Crystal; Space group; Theory; Remark; net magnetic moment μ [μB/atom]
Cs2KSb2Cl9; P-3m1, trigonal; r2SCAN+rVV10; -; 0.00
Tb2PbTe; I41/amd, tetragonal; r2SCAN+rVV10; 4f moments left out; 0.00
AgV(SO4)2; C2/m, monoclinic; r2SCAN+U; the magnetic order is undecided; 0.17
In2SnBr6; R3, rhombohedral; HSE06+D3; -; 0.00
La4Sb3; I-43d; r2SCANh; -; 0.00
Y7In8GeTe16; R-3m, rhombohedral; r²SCAN; -; 0.00
InGe6Te8; R-3, rhombohedral; r2SCAN+rVV10; -; 0.00
CsCo3O6; C2/m, monoclinic; r²SCAN; -; 0.00
Sc4In3Al; Im-3m; r²SCAN; the magnetic order is undecided; 0.00
LiScNiSn; F-43m; r²SCAN; -; 0.00
LaMn2P2; I4/mmm, tetragonal; r²SCAN; -; 0.00
CsFeCl4; Pnma, orthorhombic; r2SCAN+U+rVV10; -; 0.00
InNbF6; Fm-3m, cubic; HSE06; -; 0.00
Zn2GaO2N; P63mc, hexagonal; r²SCAN; -; 0.00
W2Mo; Fd-3m, cubic; r²SCAN; the magnetic order is undecided; 0.26
Pr3Ni4Ge4; Immm; r²SCAN; 4f moments left out; 0.00